Q: What does r2SCAN meta-GGA give for β-Si$_3$N$_4$?
A: The net magnetic moment μ is 0.00 μB/atom.

Q: What does r2SCAN meta-GGA give for Mg2InH (space group P4/nmm)?
A: The net magnetic moment μ is 0.00 μB/atom.

Task: estimate the optB86b-vdW result for CuTeBr (space group P4$_1$22).
Answer: net magnetic moment μ 0.00 μB/atom

Q: What does r2SCAN meta-GGA give for MoO$_3$ (space group R3)?
A: The net magnetic moment μ is 0.00 μB/atom.

Q: What does r2SCAN+rVV10 give for TaAuO$_3$ (space group R3c)?
A: The net magnetic moment μ is 0.00 μB/atom.

Task: estimate the r2SCAN meta-GGA result for AlCu$_5$Ni$_2$ (space group P4/mmm).
Answer: net magnetic moment μ 0.00 μB/atom

Task: estimate the r2SCAN meta-GGA result for SnCu$_2$S$_2$Cl$_2$ (space group R-3m).
Answer: net magnetic moment μ 0.00 μB/atom

Task: estimate the r2SCAN+rVV10 result for Bi$_2$ZnCdLi$_2$ (space group P-4m2).
Answer: net magnetic moment μ 0.00 μB/atom

Task: estimate the r2SCAN meta-GGA result for NbTi$_2$Se (space group P4/nmm) (remark: the magnetic order is undecided).
Answer: net magnetic moment μ 0.00 μB/atom

Q: What does r2SCAN meta-GGA give for MoV$_7$Nb$_3$Ti (space group R3m)?
A: The net magnetic moment μ is 0.00 μB/atom.

Task: estimate the r2SCAN meta-GGA result for NbY$_4$N$_5$ (space group C2/m).
Answer: net magnetic moment μ 0.00 μB/atom

Task: estimate the r2SCAN meta-GGA result for PtScLi (space group F-43m).
Answer: net magnetic moment μ 0.00 μB/atom

Q: What does r2SCAN meta-GGA give for Al$_8$Fe$_3$CoN$_{12}$ (space group P3m1)?
A: The net magnetic moment μ is 0.00 μB/atom.

Task: estimate the r2SCAN meta-GGA result for KNa$_9$C$_4$N$_{14}$ (space group P4/mmm).
Answer: net magnetic moment μ 0.00 μB/atom

Q: What does r2SCAN+U give for BaCu14O8 (space group C2/c)?
A: The net magnetic moment μ is 0.00 μB/atom.

Q: What does r2SCAN meta-GGA give for BaZnF4 (space group P21/c)?
A: The net magnetic moment μ is 0.00 μB/atom.

Q: What does r2SCAN meta-GGA give for TaRe2B (space group Pnma)?
A: The net magnetic moment μ is 0.00 μB/atom.

Task: estimate the r2SCAN+rVV10 result for Sc$_2$Ba$_3$Si$_3$Te$_{12}$ (space group Ia-3d).
Answer: net magnetic moment μ 0.00 μB/atom

Task: estimate the r2SCAN meta-GGA result for Ce2Dy6Lu4Pt3Al2Sn7O42 (space group P-3m1) (remark: 4f moments left out).
Answer: net magnetic moment μ 0.00 μB/atom

Task: estimate the r2SCAN+rVV10 result for Tl$_4$Si$_2$Te$_5$Se (space group C2).
Answer: net magnetic moment μ 0.00 μB/atom

Q: What does r2SCAN meta-GGA give for TlLiNaSb (space group P4/nmm)?
A: The net magnetic moment μ is 0.00 μB/atom.

Q: What does r2SCAN meta-GGA give for ThRuAsO (space group P4/nmm)?
A: The net magnetic moment μ is 0.00 μB/atom.

Q: What does r2SCAN+rVV10 give for SnPbCaTe$_3$ (space group I4mm)?
A: The net magnetic moment μ is 0.00 μB/atom.

Task: estimate the r2SCAN meta-GGA result for Ga$_2$ZnGeN$_4$ (space group Pc).
Answer: net magnetic moment μ 0.00 μB/atom